Computed values

When an O atom (bonded to 1 In, 2 Ga and 1 Zn; 3.12 Å from the defect) at an O vacancy holding one H (charge -1; as H on metal; the missing O was bonded to 1 In, 1 Ga and 1 Zn; nearest metals Zn at 1.6 Å, Ga at 2.1 Å, In at 2.7 Å, In at 3.6 Å and In at 3.7 Å) in amorphous InGaZnO4 with a low mass density of 5.24 g cm⁻³ is calculated with HSE06 on r²SCAN geometries (remark: such values missed their lab check; a learned potential made the glass; metals trap two of the electrons, and in HSE06 such forms are almost never as stable as charge +1; includes a lasting rearrangement of the glass), the ¹⁷O quadrupole coupling constant (C_Q) is 2.45 MHz.